Relaxed structures from a DFT study of C on O's site next to La on Zr's site in HfZrO4 (Pc)

They can include metastable forms and reference structures, such as a clean host or a free molecule. Learned potentials proposed many of the starting structures, and made any amorphous part.

A periodic cell (CHf24LaO95Zr23, charge +1), relaxed in HSE06:
144
Lattice="-5.2703 -10.0914 5.0721 -5.2277 5.0457 -10.1443 5.2845 -5.0457 -10.1443" pbc="T T T"
Zr -0.079 -1.181 -17.737
O -1.351 -4.867 -16.46
O -1.359 0.182 -16.5
O -0.669 -2.187 -15.925
Hf -2.378 -6.218 -15.161
Hf 0.222 -3.852 -15.153
Hf -2.417 -1.182 -15.241
O -3.832 -0.203 -14.031
O -1.205 0.2 -13.988
O -3.824 -5.249 -13.921
O -1.241 -4.752 -13.942
O -4.551 -7.923 -13.414
O -1.923 -7.271 -13.437
O -4.544 -2.892 -13.399
O -1.92 -2.14 -13.417
O 0.78 -2.854 -13.348
Zr -2.753 -8.906 -12.697
Zr -2.768 -3.856 -12.659
Zr 2.672 -3.823 -12.721
Zr -0.152 -1.169 -12.736
Zr -2.765 1.181 -12.725
Zr -5.367 -6.234 -12.649
La 0.032 -6.188 -12.432
O 4.014 -4.871 -11.456
O -4 -10.277 -11.406
O -1.359 -9.871 -11.406
O -4.066 -5.215 -11.374
O -4.002 -0.181 -11.446
O -1.368 0.247 -11.435
O -1.555 -4.786 -11.209
O -0.75 -2.082 -10.951
O -3.366 -7.896 -10.892
O -5.966 -7.237 -10.861
O -3.366 -2.803 -10.874
O -5.963 -2.171 -10.873
O -3.302 2.162 -10.876
C 1.452 -4.557 -10.708
O 1.932 -3.162 -10.718
O -0.793 -7.252 -10.518
Hf -2.421 -11.23 -10.17
Hf -5.065 -8.915 -10.152
Hf 3.026 -6.258 -10.178
Hf -2.469 -1.11 -10.192
Hf 0.211 -8.922 -10.092
Hf -2.53 -6.255 -10.056
Hf -5.076 -3.843 -10.131
Hf -5.033 1.142 -10.144
Hf -0.276 -3.63 -9.842
O 1.488 -5.039 -9.295
O -3.828 -10.279 -8.893
O -1.18 -9.897 -8.857
O -6.448 -4.862 -8.88
O 4.11 -4.87 -8.888
O -3.81 -0.192 -8.864
O -6.431 0.194 -8.86
O -1.218 0.156 -8.876
O -3.872 -5.222 -8.834
O -1.28 -4.964 -8.708
O -1.802 -2.33 -8.524
O -1.891 -12.22 -8.347
O -4.569 -7.943 -8.329
O 0.746 -7.912 -8.293
O -7.178 -7.208 -8.321
O 3.345 -7.204 -8.332
O -4.522 -2.853 -8.325
O -7.149 -2.171 -8.346
O -4.538 2.177 -8.345
O -2.033 -7.244 -8.171
O 0.719 -2.854 -8.199
Zr -0.106 -11.255 -7.591
Zr -2.806 -8.978 -7.566
Zr 2.52 -8.913 -7.565
Zr -5.414 -6.239 -7.594
Zr -7.997 -3.856 -7.598
Zr -2.819 -3.882 -7.551
Zr 2.526 -3.842 -7.611
Zr -5.399 -1.175 -7.574
Zr -0.152 -1.129 -7.563
Zr -2.785 1.205 -7.581
Zr -0.255 -6.365 -7.511
O 1.233 -5.249 -6.51
O -3.997 -10.389 -6.315
O 1.246 -10.284 -6.311
O -1.38 -9.928 -6.313
O -9.223 -5.252 -6.339
O -4.023 -5.252 -6.31
O -6.648 -4.875 -6.338
O -1.417 -4.88 -6.257
O -4.03 -0.173 -6.292
O -1.401 0.188 -6.332
O -0.773 -12.326 -5.832
O 1.911 -7.91 -5.778
O -5.94 -7.232 -5.761
O 1.945 -2.896 -5.782
O -8.605 -2.834 -5.808
O -3.336 -2.832 -5.83
O -5.972 -2.206 -5.8
O -0.721 -2.191 -5.806
O -3.333 2.221 -5.794
O -3.348 -7.979 -5.741
O -0.719 -7.265 -5.735
Hf 0.238 -13.967 -5.087
Hf -5.088 -8.943 -5.061
Hf -7.685 -6.242 -5.073
Hf -5.077 -3.885 -5.064
Hf 0.18 -3.9 -5.123
Hf -2.432 -1.174 -5.051
Hf -2.42 -11.272 -5.038
Hf 0.202 -8.958 -5.04
Hf -2.481 -6.256 -5.045
O -3.846 -10.308 -3.793
O -1.229 -9.956 -3.823
O -3.829 -5.326 -3.788
O -9.071 -5.234 -3.814
O -6.447 -4.892 -3.81
O -1.212 -4.866 -3.789
O -3.674 -0.057 -3.784
O -1.127 0.196 -3.825
O -4.456 -2.991 -3.361
O -1.931 -12.269 -3.26
O 0.715 -2.886 -3.32
O -1.897 -2.145 -3.251
O -4.587 -7.966 -3.227
O -7.18 -7.223 -3.239
O -1.929 -7.242 -3.248
Zr -2.779 -3.877 -2.569
Zr -0.079 -1.182 -2.579
Zr -2.797 -8.916 -2.529
Zr -5.397 -6.225 -2.528
Zr -0.172 -6.239 -2.543
O -1.432 -9.907 -1.265
O -4.039 -10.278 -1.245
O -4.007 -5.188 -1.246
O -1.399 -4.84 -1.237
O -3.453 -2.67 -0.832
O -0.654 -2.228 -0.76
O -3.345 -7.883 -0.732
O -5.971 -7.206 -0.706
Hf -2.457 -11.269 0.005
Hf -5.056 -8.877 -0.003
Hf -2.443 -6.204 0.007
O -3.817 -10.255 1.264
O -3.821 -5.205 1.288
O -4.555 -7.897 1.804

A periodic cell (CHf24LaO95Zr23, net moment 1 μB), relaxed in HSE06:
144
Lattice="-5.2703 -10.0914 5.0721 -5.2277 5.0457 -10.1443 5.2845 -5.0457 -10.1443" pbc="T T T"
Zr -0.104 -1.169 -17.753
O -1.407 -4.891 -16.537
O -1.363 0.184 -16.496
O -0.686 -2.146 -15.934
Hf 0.125 -3.891 -15.421
Hf -2.421 -6.236 -15.217
Hf -2.439 -1.151 -15.222
O -3.818 -5.247 -13.959
O -1.181 -4.935 -14.023
O -1.25 0.239 -14.003
O 1.435 -4.91 -13.856
O -3.827 -0.211 -13.938
O -1.989 -2.286 -13.514
O -4.528 -7.902 -13.442
O -1.889 -7.232 -13.408
C 0.926 -3.65 -13.422
O -4.576 -2.903 -13.4
Zr -2.758 -8.893 -12.682
Zr -5.389 -6.235 -12.657
Zr -2.793 -3.888 -12.688
La 0.032 -1.41 -12.688
Zr -2.71 1.142 -12.667
Zr -0.139 -6.187 -12.629
Zr 2.838 -3.702 -12.386
O -4.016 -10.257 -11.427
O -1.372 -9.883 -11.426
O -4.021 -5.241 -11.396
O -1.383 -4.862 -11.41
O -4 -0.198 -11.403
O 1.336 -5.297 -11.336
O 3.979 -4.987 -11.303
O -1.38 0.188 -11.345
O -3.329 -7.876 -10.896
O -5.955 -7.235 -10.863
O -0.692 -7.223 -10.871
O -3.342 -2.857 -10.881
O -5.958 -2.196 -10.863
O 1.871 -2.775 -10.786
O -3.313 2.183 -10.846
O -0.752 -2.265 -10.623
Hf -2.422 -11.245 -10.209
Hf 0.196 -8.916 -10.162
Hf -5.068 -8.918 -10.124
Hf 2.83 -6.28 -10.108
Hf -2.443 -6.218 -10.136
Hf -5.057 -3.874 -10.145
Hf 0.223 -3.927 -10.096
Hf -2.424 -1.187 -10.109
Hf -5.039 1.15 -10.142
O -3.706 -10.166 -8.956
O -1.145 -9.889 -8.891
O -3.805 -5.225 -8.872
O -6.429 -4.867 -8.875
O -1.183 -4.865 -8.863
O 4.079 -4.869 -8.857
O -3.813 -0.187 -8.862
O -6.442 0.163 -8.903
O 1.464 -5.241 -8.83
O -1.174 0.194 -8.84
O -1.961 -12.186 -8.388
O 0.714 -7.906 -8.359
O -7.172 -2.187 -8.354
O -4.535 -7.906 -8.329
O -7.169 -7.205 -8.298
O -1.9 -7.204 -8.341
O 3.356 -7.242 -8.313
O -4.538 -2.88 -8.344
O 0.703 -2.904 -8.259
O -4.553 2.15 -8.311
O -1.953 -2.131 -8.221
Zr -0.124 -11.242 -7.648
Zr -2.741 -8.88 -7.595
Zr 2.458 -8.913 -7.631
Zr -5.389 -6.223 -7.593
Zr -0.136 -6.225 -7.587
Zr -8.016 -3.87 -7.603
Zr -2.767 -3.857 -7.584
Zr 2.5 -3.856 -7.585
Zr -5.401 -1.209 -7.637
Zr -0.14 -1.189 -7.593
Zr -2.758 1.182 -7.605
O 1.225 -10.309 -6.336
O -3.889 -10.182 -6.256
O -1.33 -9.912 -6.333
O -9.246 -5.253 -6.331
O -4.026 -5.196 -6.325
O 1.235 -5.229 -6.312
O -6.645 -4.85 -6.331
O -1.385 -4.845 -6.322
O -4.006 -0.243 -6.324
O -1.395 0.206 -6.292
O -0.867 -12.46 -5.982
O 1.898 -7.906 -5.836
O -3.342 -7.835 -5.804
O -5.951 -7.223 -5.779
O -0.716 -7.227 -5.791
O -8.625 -2.865 -5.799
O 1.924 -2.858 -5.77
O -3.32 -2.846 -5.76
O -5.984 -2.197 -5.829
O -3.379 2.216 -5.84
O -0.713 -2.156 -5.73
Hf 0.216 -14.002 -5.058
Hf -5.067 -8.914 -5.066
Hf 0.194 -8.907 -5.078
Hf -7.681 -6.23 -5.078
Hf -2.448 -6.195 -5.058
Hf 0.196 -3.875 -5.056
Hf -5.069 -3.842 -5.064
Hf -2.43 -11.191 -5.036
Hf -2.395 -1.174 -5.048
O -3.83 -10.277 -3.765
O -1.2 -9.911 -3.805
O -9.075 -5.233 -3.812
O -3.827 -5.187 -3.797
O -6.441 -4.853 -3.808
O -1.201 -4.843 -3.796
O -1.145 0.182 -3.749
O -1.909 -12.268 -3.276
O -4.547 -7.905 -3.267
O -7.183 -7.212 -3.255
O -1.942 -7.206 -3.257
O 0.721 -2.895 -3.257
O -4.519 -2.764 -3.293
O -1.938 -2.137 -3.242
Zr -2.788 -8.896 -2.508
Zr -5.404 -6.224 -2.546
Zr -0.154 -6.231 -2.53
Zr -2.769 -3.856 -2.526
Zr -0.111 -1.226 -2.516
O -1.415 -9.911 -1.256
O -4.039 -5.234 -1.275
O -1.409 -4.882 -1.277
O -4.043 -10.281 -1.241
O -3.356 -7.906 -0.721
O -5.974 -7.227 -0.73
O -3.334 -2.906 -0.703
O -0.725 -2.26 -0.729
Hf -2.453 -11.27 0.025
Hf -5.086 -8.921 0.011
Hf -2.454 -6.222 -0.014
O -3.842 -5.232 1.25
O -3.821 -10.267 1.277
O -4.578 -7.908 1.802

A periodic cell (CHf24LaO95Zr23, charge -1), relaxed in HSE06:
144
Lattice="-5.2703 -10.0914 5.0721 -5.2277 5.0457 -10.1443 5.2845 -5.0457 -10.1443" pbc="T T T"
Zr -0.123 -1.181 -17.748
O -1.345 -4.879 -16.48
O -1.371 0.181 -16.478
O -0.689 -2.184 -15.946
Hf -2.38 -6.217 -15.173
Hf 0.221 -3.853 -15.208
Hf -2.423 -1.176 -15.194
O -1.245 -4.733 -13.97
O -1.179 0.195 -13.962
O -3.826 -5.261 -13.924
O -3.806 -0.193 -13.924
O 0.792 -2.77 -13.498
O -4.556 -7.935 -13.404
O -1.931 -7.272 -13.447
O -4.537 -2.897 -13.386
O -1.916 -2.139 -13.366
Zr 2.648 -3.846 -12.816
Zr -2.756 -8.903 -12.694
Zr -5.385 -6.247 -12.662
Zr -2.758 -3.88 -12.663
Zr -0.125 -1.183 -12.716
Zr -2.756 1.184 -12.676
La 0.072 -6.17 -12.468
O 4.025 -4.831 -11.454
O -4.018 -10.278 -11.41
O -1.365 -9.878 -11.411
O -4.061 -5.222 -11.385
O -4.013 -0.17 -11.404
O -1.37 0.22 -11.411
O -1.531 -4.81 -11.236
C 1.448 -4.553 -11.222
O -3.353 -7.897 -10.887
O -3.352 -2.818 -10.863
O -5.953 -2.172 -10.859
O -0.684 -2.125 -10.888
O -3.318 2.183 -10.854
O -5.959 -7.228 -10.848
O 1.969 -3.184 -10.741
O -0.776 -7.245 -10.522
Hf -2.429 -11.23 -10.156
Hf -2.446 -1.145 -10.164
Hf -5.06 -8.918 -10.149
Hf 0.22 -8.907 -10.09
Hf -2.502 -6.25 -10.055
Hf 2.856 -6.11 -10.143
Hf -5.068 -3.857 -10.139
Hf -5.068 1.191 -10.146
Hf -0.054 -3.772 -9.953
O -3.81 -10.226 -8.897
O -1.175 -9.857 -8.868
O -6.444 -4.861 -8.882
O 4.069 -4.848 -8.885
O -3.811 -0.179 -8.885
O -6.432 0.189 -8.871
O -1.203 0.177 -8.883
O 1.407 -5.28 -8.752
O -3.86 -5.214 -8.847
O -1.258 -4.912 -8.751
O -1.863 -2.235 -8.414
O -1.895 -12.132 -8.327
O 0.721 -7.966 -8.252
O -4.548 -7.913 -8.332
O -7.176 -7.21 -8.317
O 3.341 -7.218 -8.324
O -4.531 -2.863 -8.331
O -7.159 -2.176 -8.349
O -4.544 2.183 -8.34
O -1.987 -7.197 -8.162
O 0.719 -2.848 -8.235
Zr -0.118 -11.241 -7.602
Zr -2.766 -8.937 -7.574
Zr 2.516 -8.898 -7.566
Zr -0.138 -6.265 -7.559
Zr -5.405 -6.231 -7.601
Zr -8.008 -3.857 -7.602
Zr -2.784 -3.875 -7.577
Zr 2.46 -3.891 -7.58
Zr -5.391 -1.177 -7.601
Zr -0.15 -1.147 -7.592
Zr -2.779 1.198 -7.611
O -4.019 -0.175 -6.357
O -3.992 -10.369 -6.324
O 1.249 -10.281 -6.309
O -1.383 -9.927 -6.313
O -9.216 -5.253 -6.338
O -4.006 -5.257 -6.324
O 1.224 -5.245 -6.268
O -6.64 -4.87 -6.343
O -1.39 -4.858 -6.275
O -1.389 0.2 -6.349
O -0.733 -12.297 -5.802
O 1.933 -7.919 -5.75
O -5.945 -7.242 -5.778
O -8.599 -2.844 -5.807
O -3.327 -2.847 -5.83
O -5.958 -2.205 -5.803
O -0.696 -2.185 -5.804
O -3.314 2.22 -5.825
O -3.335 -7.966 -5.739
O -0.685 -7.251 -5.733
O 1.928 -2.876 -5.748
Hf 0.225 -13.974 -5.091
Hf -5.072 -8.946 -5.069
Hf -2.434 -6.256 -5.068
Hf -7.678 -6.226 -5.07
Hf -5.059 -3.89 -5.078
Hf 0.176 -3.877 -5.052
Hf -2.419 -1.179 -5.097
Hf -2.422 -11.328 -5.049
Hf 0.195 -8.945 -5.049
O -3.699 -0.069 -3.905
O -1.124 0.167 -3.851
O -3.839 -10.309 -3.809
O -1.23 -9.964 -3.828
O -3.812 -5.342 -3.798
O -9.081 -5.233 -3.818
O -6.441 -4.891 -3.818
O -1.204 -4.876 -3.777
O -4.462 -3.023 -3.361
O -7.171 -7.216 -3.252
O -1.913 -2.154 -3.278
O -1.943 -12.282 -3.245
O -4.581 -7.966 -3.229
O -1.913 -7.25 -3.25
O 0.704 -2.883 -3.25
Zr -2.783 -3.875 -2.562
Zr -2.79 -8.925 -2.547
Zr -5.392 -6.224 -2.53
Zr -0.15 -6.24 -2.52
Zr -0.122 -1.179 -2.532
O -4.031 -10.278 -1.256
O -1.427 -9.901 -1.267
O -4.008 -5.19 -1.25
O -1.405 -4.843 -1.239
O -3.454 -2.668 -0.822
O -3.338 -7.887 -0.736
O -5.961 -7.204 -0.702
O -0.735 -2.18 -0.727
Hf -2.457 -11.267 0.005
Hf -5.05 -8.888 -0.013
Hf -2.446 -6.206 0.004
O -3.818 -10.256 1.265
O -3.818 -5.22 1.28
O -4.568 -7.905 1.807

A periodic cell (CHf24LaO95Zr23, charge +1), relaxed in DD-r2SCAN (20.5% exact exchange):
144
Lattice="-5.2573 -10.0683 5.0593 -5.2122 5.0342 -10.1186 5.2723 -5.0342 -10.1186" pbc="T T T"
Zr -0.067 -1.172 -17.692
O -1.336 0.191 -16.461
O -1.328 -4.846 -16.418
O -0.651 -2.169 -15.868
Hf -2.404 -1.17 -15.208
Hf -2.365 -6.196 -15.126
Hf 0.232 -3.839 -15.115
O -3.821 -0.205 -13.998
O -1.201 0.214 -13.96
O -3.813 -5.238 -13.893
O -1.234 -4.73 -13.913
O -4.54 -7.912 -13.375
O -1.921 -7.235 -13.393
O -4.534 -2.89 -13.36
O -1.915 -2.118 -13.375
O 0.779 -2.853 -13.297
Zr -2.737 -8.883 -12.669
Zr 2.672 -3.802 -12.683
Zr -0.143 -1.155 -12.709
Zr -2.75 1.184 -12.697
Zr -5.344 -6.213 -12.621
Zr -2.753 -3.842 -12.633
La 0.041 -6.174 -12.405
O -3.971 -10.249 -11.381
O -1.337 -9.835 -11.38
O 4.01 -4.858 -11.426
O -3.978 -0.177 -11.419
O -1.348 0.258 -11.41
O -4.04 -5.2 -11.349
O -1.536 -4.761 -11.187
O -3.343 -7.876 -10.854
O -0.736 -2.06 -10.916
O -5.936 -7.21 -10.822
O -3.347 -2.792 -10.838
O -5.936 -2.157 -10.838
O -3.282 2.158 -10.836
C 1.451 -4.573 -10.66
O 1.922 -3.166 -10.658
O -0.773 -7.219 -10.467
Hf -2.456 -1.097 -10.169
Hf -2.405 -11.195 -10.149
Hf -5.043 -8.891 -10.13
Hf 0.219 -8.9 -10.071
Hf 3.024 -6.245 -10.146
Hf -5.056 -3.831 -10.111
Hf -5.013 1.142 -10.121
Hf -2.515 -6.228 -10.035
Hf -0.262 -3.61 -9.829
O 1.476 -5.057 -9.243
O -3.816 -10.256 -8.878
O -6.43 -4.838 -8.864
O 4.096 -4.848 -8.871
O -1.216 0.171 -8.858
O -1.177 -9.862 -8.841
O -3.861 -5.209 -8.82
O -3.8 -0.194 -8.845
O -6.414 0.204 -8.845
O -1.277 -4.935 -8.7
O -1.794 -2.306 -8.498
O -1.888 -12.179 -8.323
O -4.558 -7.931 -8.299
O 0.746 -7.907 -8.262
O -7.16 -7.174 -8.292
O 3.339 -7.175 -8.297
O -4.512 -2.85 -8.297
O -7.131 -2.15 -8.318
O -4.527 2.165 -8.316
O 0.714 -2.859 -8.163
O -2.03 -7.206 -8.139
Zr -0.098 -11.223 -7.577
Zr -2.786 -8.95 -7.552
Zr -5.392 -6.218 -7.579
Zr -7.969 -3.843 -7.583
Zr 2.529 -3.833 -7.597
Zr -5.376 -1.166 -7.556
Zr -2.769 1.206 -7.564
Zr 2.522 -8.893 -7.547
Zr -0.236 -6.332 -7.517
Zr -2.802 -3.865 -7.536
Zr -0.145 -1.122 -7.547
O 1.251 -5.242 -6.487
O -3.97 -10.366 -6.303
O 1.257 -10.26 -6.298
O -1.361 -9.899 -6.3
O -9.188 -5.237 -6.326
O -3.996 -5.239 -6.301
O -6.617 -4.855 -6.325
O -1.393 -4.857 -6.253
O -4.003 -0.171 -6.275
O -1.382 0.198 -6.317
O -0.776 -12.301 -5.817
O 1.922 -7.896 -5.75
O 1.952 -2.89 -5.755
O -8.576 -2.825 -5.784
O -3.316 -2.823 -5.804
O -5.947 -2.194 -5.775
O -0.708 -2.174 -5.777
O -3.314 2.22 -5.769
O -3.325 -7.963 -5.715
O -5.912 -7.205 -5.735
O -0.7 -7.235 -5.725
Hf 0.241 -13.934 -5.078
Hf -5.068 -8.919 -5.051
Hf -7.658 -6.221 -5.063
Hf -5.056 -3.876 -5.056
Hf 0.187 -3.887 -5.114
Hf -2.408 -11.239 -5.026
Hf 0.207 -8.929 -5.035
Hf -2.46 -6.236 -5.045
Hf -2.419 -1.161 -5.039
O -3.838 -10.289 -3.79
O -1.227 -9.921 -3.822
O -3.817 -5.319 -3.791
O -9.05 -5.225 -3.811
O -6.432 -4.868 -3.808
O -1.208 -4.844 -3.791
O -3.658 -0.049 -3.776
O -1.123 0.208 -3.817
O -4.452 -2.997 -3.344
O 0.708 -2.885 -3.303
O -1.927 -12.224 -3.242
O -4.578 -7.954 -3.21
O -7.163 -7.188 -3.222
O -1.923 -7.211 -3.24
O -1.899 -2.126 -3.235
Zr -2.762 -3.87 -2.568
Zr -0.075 -1.174 -2.575
Zr -2.781 -8.891 -2.528
Zr -5.374 -6.205 -2.527
Zr -0.163 -6.218 -2.543
O -1.413 -9.875 -1.266
O -4.013 -10.254 -1.245
O -3.981 -5.178 -1.248
O -1.381 -4.822 -1.24
O -3.434 -2.67 -0.82
O -3.326 -7.865 -0.722
O -5.945 -7.179 -0.694
O -0.642 -2.217 -0.747
Hf -2.445 -11.235 0.001
Hf -5.038 -8.856 -0.007
Hf -2.431 -6.185 0.002
O -3.808 -10.232 1.254
O -3.813 -5.198 1.277
O -4.546 -7.884 1.806

A periodic cell (CHf24LaO95Zr23, net moment 1 μB), relaxed in DD-r2SCAN (20.5% exact exchange):
144
Lattice="-5.2573 -10.0683 5.0593 -5.2122 5.0342 -10.1186 5.2723 -5.0342 -10.1186" pbc="T T T"
Zr -0.097 -1.166 -17.706
O -1.393 -4.878 -16.496
O -1.346 0.187 -16.452
O -0.674 -2.135 -15.873
Hf 0.133 -3.884 -15.385
Hf -2.413 -6.218 -15.18
Hf -2.429 -1.148 -15.181
O -1.188 -4.909 -13.99
O -1.247 0.247 -13.969
O -3.814 -5.243 -13.927
O -3.821 -0.216 -13.906
O 1.424 -4.924 -13.831
O -1.993 -2.263 -13.462
O -4.519 -7.895 -13.397
O -1.887 -7.201 -13.363
C 0.922 -3.655 -13.388
O -4.569 -2.909 -13.355
Zr -2.781 -3.882 -12.658
La 0.04 -1.408 -12.659
Zr -2.745 -8.873 -12.65
Zr -5.37 -6.218 -12.624
Zr -0.133 -6.17 -12.6
Zr -2.698 1.139 -12.635
Zr 2.834 -3.703 -12.357
O -3.993 -10.236 -11.398
O -1.357 -9.855 -11.395
O -3.998 -5.231 -11.367
O -1.364 -4.842 -11.38
O -3.978 -0.201 -11.374
O 1.346 -5.287 -11.309
O 3.98 -4.974 -11.273
O -1.365 0.191 -11.317
O -3.314 -7.859 -10.857
O -5.933 -7.213 -10.822
O -0.682 -7.199 -10.83
O -3.325 -2.855 -10.838
O 1.871 -2.774 -10.751
O -5.934 -2.186 -10.82
O -3.298 2.174 -10.802
O -0.739 -2.251 -10.577
Hf -2.412 -11.216 -10.183
Hf -5.051 -8.898 -10.099
Hf 0.198 -8.897 -10.135
Hf 2.828 -6.264 -10.08
Hf -2.433 -6.199 -10.11
Hf -5.04 -3.867 -10.119
Hf 0.224 -3.92 -10.069
Hf -2.415 -1.182 -10.084
Hf -5.024 1.143 -10.116
O -3.696 -10.141 -8.938
O -1.146 -9.86 -8.871
O -3.8 -5.22 -8.852
O -6.418 -4.848 -8.855
O -6.431 0.171 -8.882
O 1.455 -5.237 -8.811
O 4.064 -4.851 -8.836
O -1.186 -4.846 -8.842
O -3.809 -0.195 -8.844
O -1.176 0.201 -8.82
O -1.97 -12.146 -8.354
O -4.529 -7.897 -8.296
O 0.706 -7.899 -8.325
O -7.157 -7.176 -8.266
O -1.9 -7.176 -8.31
O 3.342 -7.213 -8.277
O -4.533 -2.886 -8.309
O -7.16 -2.171 -8.322
O -4.548 2.131 -8.275
O 0.697 -2.909 -8.225
O -1.955 -2.115 -8.19
Zr -0.123 -11.216 -7.628
Zr -2.73 -8.859 -7.576
Zr 2.454 -8.896 -7.613
Zr -5.372 -6.207 -7.573
Zr -0.132 -6.209 -7.567
Zr -7.992 -3.863 -7.585
Zr -2.756 -3.849 -7.564
Zr 2.498 -3.85 -7.565
Zr -5.385 -1.205 -7.619
Zr -0.138 -1.186 -7.574
Zr -2.747 1.176 -7.588
O 1.231 -10.288 -6.32
O -1.318 -9.886 -6.316
O -9.211 -5.244 -6.314
O -4.005 -5.187 -6.308
O 1.242 -5.219 -6.296
O -6.618 -4.834 -6.314
O -1.371 -4.83 -6.305
O -3.984 -0.246 -6.311
O -1.382 0.208 -6.275
O -3.87 -10.161 -6.241
O -0.858 -12.427 -5.954
O 1.901 -7.893 -5.807
O -3.328 -7.821 -5.774
O -0.709 -7.206 -5.763
O -8.596 -2.862 -5.771
O -5.961 -2.187 -5.799
O -3.363 2.208 -5.814
O -5.93 -7.201 -5.75
O 1.925 -2.855 -5.741
O -3.305 -2.843 -5.729
O -0.705 -2.146 -5.701
Hf -5.052 -8.896 -5.054
Hf 0.195 -8.889 -5.065
Hf -7.66 -6.214 -5.064
Hf -5.055 -3.837 -5.051
Hf 0.218 -13.971 -5.043
Hf -2.421 -11.166 -5.025
Hf -2.44 -6.178 -5.045
Hf 0.196 -3.867 -5.044
Hf -2.392 -1.165 -5.032
O -3.826 -10.262 -3.76
O -1.204 -9.881 -3.798
O -9.057 -5.229 -3.804
O -3.824 -5.184 -3.79
O -6.431 -4.834 -3.8
O -1.204 -4.824 -3.789
O -1.15 0.191 -3.741
O -1.909 -12.231 -3.258
O -4.514 -2.774 -3.271
O -4.542 -7.899 -3.247
O -7.171 -7.184 -3.234
O -1.943 -7.178 -3.236
O 0.712 -2.9 -3.236
O -1.941 -2.119 -3.221
Zr -2.778 -8.878 -2.504
Zr -5.387 -6.209 -2.54
Zr -0.151 -6.216 -2.524
Zr -2.76 -3.848 -2.52
Zr -0.109 -1.223 -2.51
O -1.402 -9.884 -1.253
O -4.019 -5.225 -1.271
O -1.395 -4.867 -1.273
O -4.023 -10.261 -1.239
O -3.342 -7.893 -0.705
O -5.952 -7.205 -0.712
O -3.319 -2.905 -0.685
O -0.717 -2.25 -0.711
Hf -2.447 -11.241 0.025
Hf -5.072 -8.902 0.01
Hf -2.448 -6.205 -0.015
O -3.838 -5.227 1.243
O -3.82 -10.251 1.271
O -4.576 -7.902 1.809
